{"formula": "Sc6In2N", "sg": "Fm-3m, no. 225", "case": "-1.5% biaxial strain in the (111) plane", "xc": "r²SCAN", "volume [Å^3/atom]": 19.9}
{"formula": "In7P2As3Sb2", "sg": "R3m, no. 160", "case": "+1% uniaxial strain along [0001]", "xc": "r²SCAN", "volume [Å^3/atom]": 29.7}
{"formula": "Co4AgRu5", "sg": "P4/mmm", "case": "+2% uniaxial strain along [100]", "xc": "r²SCAN", "remark": "doubtful", "volume [Å^3/atom]": 12.9}
{"formula": "Cd2PtO4", "sg": "Cmmm", "xc": "MACE-MPA-0 (machine-learned potential)", "volume [Å^3/atom]": 14.7}
{"formula": "La4IrO7", "sg": "C2/m, no. 12", "case": "at 2 GPa", "xc": "r²SCAN", "volume [Å^3/atom]": 15.3}
{"formula": "Pt6GeSi2", "sg": "Cmcm, no. 63", "xc": "r²SCAN", "volume [Å^3/atom]": 15.9}
{"formula": "SnPb4S2Te3", "sg": "I4mm, no. 107", "xc": "PET-OMAD-S (machine-learned potential)", "volume [Å^3/atom]": 30.0}
{"formula": "NaTiHfTe4", "sg": "Cm, no. 8", "xc": "r²SCAN", "volume [Å^3/atom]": 31.1}